Computed values

Task: estimate the TASK result for the (010) surface of CsRbIn2O2 (Cm) (5.3 Å thick film) (remark: doubtful: the cells may differ in a second way, such as a distortion that only some of them made, so their differences needn't come from the stated change).
Answer: E_vac − E_CBM 0.97 eV

Q: What does r2SCAN give for the (100) surface of U2W (I4/mmm) (6.8 Å thick film)?
A: The N(E) within ~0.2 eV of EF is 2.109 states/eV per atom.